Simulation summary

formula; space group; system; method; remark; ⟨v_F⟩ [10⁵ m/s]
Pd2AgSn; No. 123; using the Au2AgSn cell parameters; HSE; doubtful; 9.052